compound  system  functional  remark  result
loss of one Cl atom from adsorbed RhCl(CO)$_2$ to the Rh(111) surface, leaving Rh(CO)$_2$* and Cl*, at a NH precoverage of 6.0 per nm²  cell cross-section 1.01 nm^2  rev-vdW-DF2  this method missed its lab check on clean surfaces' barriers; the barrier may be too high, as the path starts above the reactants' lowest state; the saddle has no imaginary mode on a rigid slab  apparent activation barrier, referenced to the gas-phase reactant -2.46 eV; E$_{TS}$(covered) − E$_{TS}$(clean), both relative to the gas phase 0.88 eV
the reaction MoO2I2* → MoO2I* + I* on Si-terminated tetragonal MoSi2(112)  -  optB88-vdW//rev-vdW-DF2  the same calculation in rev-vdW-DF2 missed its lab check; the barrier may be too low, as DFT didn't follow the whole path  apparent activation barrier, referenced to the gas-phase reactant -3.19 eV
the reaction MoF6* → MoF5* + F* on Mo(110)  -  r2SCAN+rVV10//rev-vdW-DF2  the same calculation in rev-vdW-DF2 missed its lab check; the saddle is mainly another motion than the bond's breaking  apparent activation barrier, referenced to the gas-phase reactant -2.82 eV
SiH$_3$N(C(CH$_3$)(NCH$_3$))(CH$_3$)* → Me-amd* + SiH$_3$* on the Ir(111) surface  Me-amd: N,N'-dimethylacetamidinate  rev-vdW-DF2  this method missed its lab check; it probably has a faster way to split; only an estimate, as no saddle converged; a reactant or product has no intact minimum  apparent activation barrier, referenced to the gas-phase reactant -0.49 eV
reaction Ru(PhEt)(chd)* → Ru(chd)* + PhEt* on Ru(0001) precovered with 1.3 PhEt per nm²  1.59 nm² cell, PhEt: ethylbenzene, chd: 1,3-cyclohexadiene  optB88-vdW//rev-vdW-DF2  the same calculation in rev-vdW-DF2 missed its lab check on clean surfaces' barriers; any barrier to entering the layer is left out; the saddle is mainly another motion than the bond's breaking  apparent activation barrier, referenced to the gas-phase reactant -0.31 eV
the reaction AlH(CH3)2* → Al(CH3)2* + H* on Al-terminated θ-CuAl2(001) precovered with 2.2 acac per nm²  1.83 nm² cell, acac: acetylacetonate  r2SCAN+rVV10//rev-vdW-DF2  the same calculation in rev-vdW-DF2 missed its lab check on clean surfaces' barriers; the layer has a lower arrangement that the search missed; the surface itself rearranges; counts from the reactant's rearranged layer  apparent activation barrier, referenced to the gas-phase reactant -1.20 eV
SiH$_3$CH$_3$* → CH$_3$* + SiH$_3$* on Si-terminated C54-TiSi$_2$(111)  -  RPBE//rev-vdW-DF2  -  apparent activation barrier, referenced to the gas-phase reactant 1.05 eV